DFT results

HSE06 predicts that Pb substituting for Al (next to 6 Al, 2 Cu, 4 Ni and 2 Pt) in PtNi2Cu3Al6 (Fmm2) (1 in 12) has a density of states within about 0.4 eV of the Fermi energy of 0.183 states/eV per atom.
HSE06 predicts that a neutral Au monovacancy (5-fold site) in Ba2Au3Sn4Ge (P-4m2, no. 115) (30-atom simulation cell) has a density of states within about 0.4 eV of the Fermi energy of 0.350 states/eV per atom.
r²SCAN gives a neutral In monovacancy (next to 4 Au, 3 Sb and 3 Sn) in Au4In3SnSb4 (Cm, no. 8) (36-atom simulation cell) a density of states within about 0.4 eV of the Fermi energy of 0.357 states/eV per atom.
HISS predicts that 1T-niobium ditelluride has a density of states within about 0.4 eV of the Fermi energy of 0.487 states/eV per atom.
LDA gives a neutral Ni monovacancy in Co3NiP4 (Pm, no. 6) (32-atom simulation cell) a density of states within about 0.4 eV of the Fermi energy of 0.526 states/eV per atom.
r²SCAN gives MgGa (P-1, no. 2) a density of states within about 0.4 eV of the Fermi energy of 0.287 states/eV per atom.
HSE06 gives Pt on the Pd site (next to 8 Ag and 4 Pd) in Pd4Ag5 (C2/m, no. 12) (substitution level 1/16) a density of states within about 0.4 eV of the Fermi energy of 0.238 states/eV per atom.
mBEEF gives a substitutional Sb atom in fcc copper (substitution level 1/27) (remark: doubtful) a density of states within about 0.4 eV of the Fermi energy of 0.313 states/eV per atom.
r²SCAN gives Ag on the Zn site in SrZnGa (P63/mmc, no. 194) (substitution level 1/8) a density of states within about 0.4 eV of the Fermi energy of 0.652 states/eV per atom.
optB88-vdW gives a neutral Hf-on-Nb antisite in HfNb2IrO8 (Cmmm) (24-atom cell) a density of states within about 0.4 eV of the Fermi energy of 0.110 states/eV per atom.
r2SCAN-L predicts that Sr2MgCu3As4 (P-4m2, no. 115) has a density of states within about 0.4 eV of the Fermi energy of 0.168 states/eV per atom.
HSE06 predicts that a neutral Cr-on-Al antisite in Cr6AlP (Pm-3) (32-atom cell) has a density of states within about 0.4 eV of the Fermi energy of 0.558 states/eV per atom.
rMS-RPBEl gives a neutral Al antisite on the Au site (4-fold site) in Au4AlP10 (R3m, no. 160) (30-atom simulation cell) a density of states within about 0.4 eV of the Fermi energy of 0.133 states/eV per atom.
LDA predicts that ordered Sn0.5Ge0.5 (R3m, no. 160) has a density of states within about 0.4 eV of the Fermi energy of 0.093 states/eV per atom.
HISS gives GdRu3B2 (P6/mmm, no. 191) a density of states within about 0.4 eV of the Fermi energy of 0.299 states/eV per atom, a spin polarization around the Fermi energy of 18.23 % and a max. atomic spin moment m_s of 7.284 μB.
r²SCAN gives NiNbP2 (P63/mmc, no. 194) a density of states within about 0.4 eV of the Fermi energy of 0.385 states/eV per atom.
r2SCAN+SOC predicts that HfRhPtZn (I-4m2, no. 119) has a density of states within about 0.4 eV of the Fermi energy of 0.284 states/eV per atom.
LDA predicts that Mg3GaSn4 (Pmmm, no. 47) has a density of states within about 0.4 eV of the Fermi energy of 0.430 states/eV per atom.
PBEsol+SOC predicts that Ga on the Si site in B20 nickel monosilicide (P213, no. 198) (doped with 25% gallium) has a density of states within about 0.4 eV of the Fermi energy of 0.325 states/eV per atom.
optB88-vdW gives Mg2Zr4In9Pb (P1, no. 1) (long dopant–dopant distance) a density of states within about 0.4 eV of the Fermi energy of 0.487 states/eV per atom.
MS-B86bl predicts that Ca2Pd3AuGa4 (P-4m2) has a density of states within about 0.4 eV of the Fermi energy of 0.505 states/eV per atom.
HSE06 predicts that La2Rh4AlGe3 (P-4m2) has a density of states within about 0.4 eV of the Fermi energy of 0.506 states/eV per atom.
LDA gives InAl2NAs2 (Cm) a density of states within about 0.4 eV of the Fermi energy of 0.090 states/eV per atom.
WC gives Pb on the In site (8-fold site) in ordered In0.5Al0.5As (Amm2, no. 38) (substitution level 1/12) a density of states within about 0.4 eV of the Fermi energy of 0.321 states/eV per atom.
SOGGA gives Hf2MoPt (Fm-3m) a density of states within about 0.4 eV of the Fermi energy of 0.420 states/eV per atom.
HSE06 gives Sn substituting for Al (site 1 of 3) in Sr2MgIn3Al4 (P-4m2) (1 in 16) a density of states within about 0.4 eV of the Fermi energy of 0.227 states/eV per atom.
HSE06 predicts that NiAs-type ScTe (P63/mmc) has a density of states within about 0.4 eV of the Fermi energy of 0.556 states/eV per atom.
r²SCAN gives a neutral Te antisite on the S site (site 3 of 3) in ordered PdTe1.25S0.75 (P3m1, no. 156) (36-atom simulation cell) a density of states within about 0.4 eV of the Fermi energy of 0.435 states/eV per atom.
N12 predicts that Cr2InS4 (I41/amd, no. 141) has a density of states within about 0.4 eV of the Fermi energy of 0.561 states/eV per atom, a spin polarization around the Fermi energy of -40.18 % and a max. atomic spin moment m_s of 2.515 μB.
LDA gives MnFe5PdNi3 (P4mm, no. 99) (remark: doubtful) a density of states within about 0.4 eV of the Fermi energy of 1.103 states/eV per atom, a spin polarization around the Fermi energy of -30.88 % and a max. atomic spin moment m_s of 2.646 μB.
r²SCAN gives a neutral N interstitial in Mg7In (C2/m) (32-atom cell) a density of states within about 0.4 eV of the Fermi energy of 0.374 states/eV per atom.
r²SCAN gives In on the Zr site in ordered Zr0.5Ti0.5Te2 (P2/m, no. 10) (substitution level 1/4) a density of states within about 0.4 eV of the Fermi energy of 0.358 states/eV per atom.